First-principles data

compound; case; method; remark; result
amorphous ternary oxide containing indium and zinc in a mole ratio of 1 to 5; "O atom (bonded to 1 In and 3 Zn; 3.71 Å from the defect) at an O vacancy holding one H (charge -1; as H on metal; the missing O was bonded to 1 In and 3 Zn; nearest metals Zn at 1.7 Å, Zn at 1.9 Å, In at 2.1 Å, Zn at 2.6 Å and Zn at 2.9 Å)"; r²SCAN; "such values missed their lab check; a learned potential made the glass; it may ionize in a larger cell; metals trap two of the electrons, and in HSE06 such forms are almost never as stable as charge +1; the sign means little, as η is near 1"; "C_Q (e²qQ/h) of ¹⁷O -2.44 MHz; electric-field-gradient (EFG) asymmetry η 0.99"
amorphous In-Ga-Zn oxide (In:Ga:Zn = 3:2:1); "O atom (bonded to 2 In and 2 Ga; to 1 In and 2 Ga without the defect; 2.55 Å from the defect) at an O vacancy (charge 0; the missing O was bonded to 2 In and 2 Ga; nearest metals Ga at 1.7 Å, Ga at 1.8 Å, In at 2.0 Å, In at 2.4 Å and In at 3.5 Å)"; r²SCAN; "such values missed their lab check; a learned potential made the glass; includes a lasting rearrangement of the glass"; "C_Q (e²qQ/h) of ¹⁷O -3.53 MHz; electric-field-gradient (EFG) asymmetry η 0.20"
amorphous ternary oxide containing indium and gallium in a mole ratio of 1 to 5; "O atom (bonded to 3 Ga; 3.49 Å from the defect) at an O vacancy with one H 4.1 Å away (charge +1; as H on metal; the missing O was bonded to 3 Ga; the metals nearest to the vacant site are Ga at 2.2 Å, Ga at 2.6 Å, Ga at 2.9 Å, Ga at 3.1 Å and Ga at 3.1 Å)"; HSE06 on r²SCAN geometries; "such values missed their lab check; a learned potential made the glass"; C_Q (e²qQ/h) of ¹⁷O 6.59 MHz
a-In–Ga–Zn–O with cation ratio In:Ga:Zn = 1:1:2; "O atom (of a hydroxyl; neighbours Zn at 1.90 Å (which has 4 O), Zn at 2.06 Å (4 O), In at 2.32 Å (6 O); H at 1.008 Å; 1.01 Å from the defect) at interstitial H (charge +1; as a hydroxyl; nearest metals Zn at 2.4 Å, Zn at 2.6 Å, Zn at 2.8 Å, Ga at 2.9 Å and In at 3.0 Å)"; r²SCAN; "such values missed their lab check; a learned potential made the glass; includes a lasting rearrangement of the glass"; "C_Q (e²qQ/h) of ¹⁷O -3.83 MHz; electric-field-gradient (EFG) asymmetry η 0.19"
amorphous ternary oxide containing indium and zinc in a mole ratio of 1 to 2; "O atom (neighbours In at 2.14 Å (which has 5 O), In at 2.14 Å (6 O), In at 2.16 Å (6 O); 2.52 Å from the defect) at interstitial H (charge -1; as H on metal; nearest metals Zn at 1.6 Å, In at 2.2 Å, Zn at 2.4 Å, In at 3.1 Å and Zn at 3.1 Å)"; LAK on r²SCAN geometries; "such values missed their lab check; a learned potential made the glass; usually not the lowest form at this charge; the sign means little, as η is near 1"; "C_Q (e²qQ/h) of ¹⁷O -5.68 MHz; electric-field-gradient (EFG) asymmetry η 0.97"
amorphous Ga2O3; "O atom (bonded to 3 Ga; 3.17 Å from the defect) at an O vacancy (charge +2; the missing O was bonded to 3 Ga; nearest metals Ga at 2.4 Å, Ga at 2.7 Å, Ga at 2.8 Å, Ga at 3.0 Å and Ga at 3.0 Å)"; HSE06 on r²SCAN geometries; "such values missed their lab check; a learned potential made the glass"; C_Q (e²qQ/h) of ¹⁷O 5.75 MHz
amorphous ternary oxide containing indium and gallium in a mole ratio of 1 to 1; O atom (bonded to 3 Ga at 1.89 to 1.98 Å), melt-quench model no. 7, without defects; r²SCAN with semicore states; "such values missed their lab check; a learned potential made the glass"; C_Q (e²qQ/h) of ¹⁷O 6.04 MHz
amorphous ternary oxide containing indium and gallium in a mole ratio of 3 to 1; "O atom (bonded to 4 In; 3.02 Å from the defect) at an O vacancy (charge +2; the missing O was bonded to 4 In; nearest metals In at 2.1 Å, In at 2.2 Å, In at 2.4 Å, In at 2.6 Å and In at 3.5 Å)"; HSE06 on r²SCAN geometries; "such values missed their lab check; a learned potential made the glass; the structure isn't a minimum in HSE06"; C_Q (e²qQ/h) of ¹⁷O -1.92 MHz
amorphous ternary oxide containing indium and gallium in a mole ratio of 2 to 1; "O atom (bonded to 3 In and 1 Ga; 3.70 Å from the defect) at an O vacancy (charge +2; the missing O was bonded to 4 In; nearest metals In at 2.2 Å, In at 2.3 Å, In at 2.3 Å, In at 2.5 Å and In at 3.6 Å)"; HSE06 on r²SCAN geometries; "such values missed their lab check; a learned potential made the glass; the sign means little, as η is near 1"; C_Q (e²qQ/h) of ¹⁷O -1.11 MHz
a-In–Ga–Zn–O with cation ratio In:Ga:Zn = 1:3:6; "O atom (bonded to 4 Zn; 3.44 Å from the defect) at an O vacancy (charge 0; the missing O was bonded to 1 Ga and 3 Zn; nearest metals Ga at 1.6 Å, Zn at 1.7 Å, Zn at 1.8 Å, Zn at 2.7 Å and Zn at 3.0 Å)"; r²SCAN; "such values missed their lab check; a learned potential made the glass"; "C_Q (e²qQ/h) of ¹⁷O -1.36 MHz; electric-field-gradient (EFG) asymmetry η 0.54"
amorphous In-Ga-Zn oxide (In:Ga:Zn = 2:1:3); "O atom (bonded to 1 In, 1 Ga and 1 Zn; 3.35 Å from the defect) at an O vacancy holding one H (charge +1; as H on metal; the missing O was bonded to 1 In and 2 Zn; nearest metals Zn at 1.8 Å, In at 2.0 Å, Zn at 2.6 Å, Zn at 3.4 Å and Zn at 3.4 Å)"; LAK on r²SCAN geometries; "such values missed their lab check; a learned potential made the glass"; C_Q (e²qQ/h) of ¹⁷O 4.04 MHz
a-In–Ga–Zn–O with cation ratio In:Ga:Zn = 1:2:1; "O atom (bonded to 3 In; 2.99 Å from the defect) at interstitial H (charge +1; as a hydroxyl; nearest metals Ga at 2.4 Å, Ga at 2.5 Å, Zn at 2.9 Å, In at 3.1 Å and Ga at 3.2 Å)"; HSE06 on r²SCAN geometries; "such values missed their lab check; a learned potential made the glass; the sign means little, as η is near 1"; C_Q (e²qQ/h) of ¹⁷O -4.50 MHz
a-In–Ga–Zn–O with cation ratio In:Ga:Zn = 10:1:1; "O atom (bonded to 3 In and 1 Zn; 3.25 Å from the defect) at an O vacancy holding one H (charge +1; as H on metal; the missing O was bonded to 3 In and 1 Zn; nearest metals In at 2.2 Å, In at 2.3 Å, Zn at 2.7 Å, In at 2.7 Å and Zn at 3.6 Å)"; LAK on r²SCAN geometries; "such values missed their lab check; a learned potential made the glass"; C_Q (e²qQ/h) of ¹⁷O 3.07 MHz
amorphous Ga-Zn oxide (Ga:Zn = 1:1); "O atom (bonded to 1 Ga and 2 Zn; 2.86 Å from the defect) at an O vacancy holding one H (charge +1; as H on metal; the missing O was bonded to 2 Ga and 1 Zn; nearest metals Ga at 1.8 Å, Zn at 2.1 Å, Ga at 2.8 Å, Zn at 2.9 Å and Ga at 3.2 Å)"; HSE06 on r²SCAN geometries; "such values missed their lab check; a learned potential made the glass"; C_Q (e²qQ/h) of ¹⁷O 4.76 MHz
amorphous ternary oxide containing indium and zinc in a mole ratio of 2 to 1; "O atom (bonded to 3 In and 1 Zn; 4.00 Å from the defect) at two interstitial H from a split H2 (charge 0; as one H on metal and a hydroxyl; the metals nearest to either H are Zn at 1.7 Å, In at 2.1 Å, In at 2.6 Å, In at 2.8 Å and In at 2.9 Å)"; LAK on r²SCAN geometries; "such values missed their lab check; a learned potential made the glass"; C_Q (e²qQ/h) of ¹⁷O 2.64 MHz
amorphous Ga-Zn oxide (Ga:Zn = 1:5); O atom (bonded to 4 Zn at 1.96 to 2.13 Å), defect-free, quenched sample 4; LAK on r²SCAN geometries; "such values missed their lab check; a learned potential made the glass"; C_Q (e²qQ/h) of ¹⁷O 2.01 MHz